Computed values

Calculations on Al$_{2}$In$_{3}$ScY$_{2}$N$_{8}$ [Pm, #6] with vdW-DF yield a hole effective mass (harmonic mean over directions) of 0.702 m0.
With r²SCAN, we obtain for the (110) surface of IrO2 [Pa-3] (5.2 Å film) (remark: doubtful: the cells may differ in a second way, such as a distortion that only some of them made, so their differences needn't come from the stated change) an electron work function of 5.58 eV.
With PBE, we obtain for Ga3Sn [Cm] (remark: without LO-TO splitting) a highest-frequency Γ mode without LO–TO splitting of 211 cm^-1.
With PBEsol, we obtain for the point defect C$_\text{N}$ (next to 3 Ti and 3 Zr) in TiZrHfN$_{3}$ [P3m1, #156] (site fraction 1/12) a N(E) within ~0.4 eV of E$_{F}$ of 0.326 states/eV per atom.